formula; space group; method; result
F1 O2 Pa1; P3m1; r2SCAN; "electron effective mass in the ab plane 18 m_e; c-axis electron effective mass 30 m_e"
Nb1 O8 P2 Rb1; P21/c; r2SCAN; effective electron mass in the a direction 0.97 m_e
As2 Be1 Cs2 Rb2; R-3m; r²SCAN+rVV10; "electron effective mass in the ab plane 0.30 m_e; c-axis electron effective mass 0.33 m_e"
Bi2 Mg1 Ni2 Ti1; I-42d; r2SCAN; "electron effective mass in the ab plane 0.84 m_e; c-axis electron effective mass 4.0 m_e"
Ni1 O8 Sr4 Ta1; Cmmm; r²SCAN+U; "effective electron mass in the a direction 0.85 m_e; c-axis electron effective mass 0.88 m_e; electron effective mass along b 5.0 m_e"
C11H12ClNO3; P-1; r²SCAN+rVV10; "effective electron mass at 23° to the [1−10] direction 5.2 m_e; effective electron mass at 8° to the [110] direction 9.1 m_e; effective mass of electrons at an angle of 2° to the normal of the ab plane 21 m_e"
Ba2Ca2Cu3HgO8; P4/mmm; r2SCAN; "electron effective mass in the ab plane 0.61 m_e; c-axis electron effective mass 7.2 m_e"
Ca5V3O13; P63/m; r2SCAN; c-axis electron effective mass 4.3 m_e
As3 Rb1 Zn4; R-3m; r2SCAN; "electron effective mass in the ab plane 0.078 m_e; c-axis electron effective mass 0.77 m_e"
Ge1 Ho1 I2 Y1; P3m1; r²SCAN+rVV10; "electron effective mass in the ab plane 0.24 m_e; c-axis electron effective mass 1.3 m_e"
C8H34Al2N6O16P4; P-1; r²SCAN+rVV10; "electron effective mass at 21° from the c axis 0.97 m_e; conduction-band effective mass at 18° to the b direction 1.1 m_e; m_e* (19° from a*) 2.5 m_e"
LaIBrF; R3m; r²SCAN+rVV10; electron effective mass in the ab plane 5.1 m_e